Calculated properties

Si<sub>3</sub>H<sub>8</sub>* → SiH<sub>3</sub>SiHSiH<sub>3</sub>* + H* on Ru/Si-terminated CsCl-type RuSi(110) with 12.3 O/nm² preadsorbed, surface cell area 0.97 nm²; harmonic transition-state theory on RPBE//rev-vdW-DF2 (remark: the surface itself rearranges; an adsorbed state may be short-lived; the layer rearranges into a lower form than its reference; the layer has a lower arrangement that the search missed; the barrier may be too high, as the path starts above the reactants' lowest state; counts from the reactant's rearranged layer; the top may be too high, as its layer is in a higher form than the reactant's; the search may have missed a lower arrangement of the layer; may include a further rebuilding of the surface; a lower path, on which other bonds change too, may exist); log10 of the reverse rate constant in s⁻¹ at 300 °C, per site at unit coverages 5.8
elementary step SiH<sub>2</sub>I<sub>2</sub>(ads) → SiH<sub>2</sub>I(ads) + I(ads) on CH<sub>2</sub>CHCH<sub>2</sub>-precovered (2.9 nm⁻²) δ-Ni<sub>2</sub>Si(100) with Ni termination, indexed in the b < a < c setting, surface cell area 1.05 nm²; harmonic transition-state theory on optB88-vdW//rev-vdW-DF2 (remark: the same calculation in rev-vdW-DF2 missed its lab check on clean surfaces' barriers; the layer rearranges into a higher form than its reference, and a lower one may exist; the barrier may be too high, as the path starts above the reactants' lowest state; the saddle has no imaginary mode on a rigid slab; the barrier may be too low, as DFT didn't follow the whole path); log10 of the reverse rate constant in s⁻¹ at 300 °C, per site at unit coverages -2.2
reaction of adsorbed MoBr<sub>4</sub> with adsorbed SiI<sub>3</sub> to adsorbed MoBr<sub>3</sub> and adsorbed SiBrI<sub>3</sub> on Si-terminated hexagonal MoSi<sub>2</sub>(10-11); harmonic transition-state theory on RPBE//rev-vdW-DF2 (remark: the surface itself rearranges; close to its periodic image, so may depend on the cell's size; the path's real top is probably higher; only an estimate, as no saddle converged; further bonds break past the saddle); log10 of the reverse rate constant in s⁻¹ at 300 °C, per site at unit coverages 7.0
the reaction Ir(MeCp)* → Ir(cyclo[C(CH2)CHCHCHCH])* + H* on Ir(211); harmonic transition-state theory on RPBE//rev-vdW-DF2 (remark: an adsorbate's ring lies on the surface, and has nearly left its metal); log10 of the reverse rate constant in s⁻¹ at 300 °C, per site at unit coverages 2.4
the reaction Rh(cyclo[C(CHCH3)CHCHCHCH])* → Rh* + cyclo[C(CHCH3)CHCHCHCH]* on Rh(100); harmonic transition-state theory on r2SCAN+rVV10//rev-vdW-DF2 (remark: the same calculation in rev-vdW-DF2 missed its lab check on barriers; DFT didn't follow the whole path); log10 of the reverse rate constant in s⁻¹ at 300 °C, per site at unit coverages 6.2
reaction Ru(CH2CHCHCH2)(PhEt)* → Ru(CH2CHCHCH2)* + PhEt* on Ru(10-11), PhEt: ethylbenzene; harmonic transition-state theory on RPBE//rev-vdW-DF2; log10 of the reverse rate constant in s⁻¹ at 300 °C, per site at unit coverages 6.8
reaction SiH<sub>3</sub>CH<sub>3</sub>* → CH<sub>3</sub>* + SiH<sub>3</sub>* on Si-terminated C54-TiSi<sub>2</sub>(111) precovered with 5.9 I per nm², surface cell area 1.36 nm²; harmonic transition-state theory on rev-vdW-DF2 (remark: this method missed its lab check on clean surfaces' barriers; the surface itself rearranges; the layer has a lower arrangement that the search missed; DFT didn't follow the whole path); log10 of the reverse rate constant in s⁻¹ at 300 °C, per site at unit coverages -0.6